DFT results

At the DFT-PBEsol level, matlockite-type SrFCl [P4/nmm] (+3% uniaxial strain along [100], other dimensions held) shows a mean electron effective mass of 0.56 electron masses. At the DFT (LDA) level, theta-aluminum(III) oxide (under biaxial strain of -1.6% in the (001) plane) shows a mean electron effective mass of 0.39 electron masses. According to DFT (LDA), Zn2SeTe [P3m1] has a mean electron effective mass of 0.08 electron masses. According to DFT-PBEsol, Al2Ga2P2AsSb [Cm] (-0.5% biaxial strain in the (100) plane) (remark: doubtful) has a mean electron effective mass of 0.14 electron masses. At the DFT-PBE level, GeSi3O8 [P2/m] (-1% biaxial strain in the (001) plane) shows a mean electron effective mass of 0.45 electron masses. According to PW91, ferroelectric lithium metatantalate (under uniaxial strain of +1.5% in the [11-20] direction) has a mean electron effective mass of 0.93 electron masses. According to DFT-PBEsol, InScO3 [#161] has a mean electron effective mass of 0.39 electron masses. At the mBJ level, ordered MgSn0.5Ge0.5O3 [#146] shows a mean electron effective mass of 0.41 electron masses.